- La5Sn3Br in P63/mcm, neutral Br vacancy, 36-atom cell: PBEsol density of states within about 0.4 eV of the Fermi level 0.946 states/eV per atom
- rhombohedral IrCo7 in R-3m: r2SCAN net moment 1.73 μB per atom
- trigonal Zr3MoAl2N2 in P3m1, zirconium-site bismuth (site 1 of 3), substituted fraction x = 1/12: r2SCAN lattice constant a 3.177 Å, lattice constant c 14.39 Å, mean distance from the doped site to its 3 nearest neighbours 2.703 Å, change in volume per atom 1.207 %
- monoclinic BiIn3Sb2Te9 in Cm: HSE06+D3(BJ) calculated smallest direct gap 0.601 eV
- TaS2, sheet: vdW-DF-cx (remark: doubtful: the cell's symmetry or starting geometry may have kept it from a lower structure) density of states within about 0.4 eV of the Fermi level 0.629 states/eV per atom
- Na2Sc2Ti3SnO12 in R3: r2SCAN density 4.378 g/cm³, mean distance to the nearest neighbour 1.975 Å, lattice constant a 5.314 Å, lattice constant c 27.46 Å, mean distance from Ti to its 3 nearest neighbours 1.896 Å, mean distance from Sn to its 3 nearest neighbours 2.002 Å
- Ta4WMo, (110) film, about 9 Å thick: rev-vdW-DF2 work function 4.93 eV
- Pb2OF2 in P42/nmc, (100) surface, 8.2 Å film: PBEsol calculated band gap 3.45 eV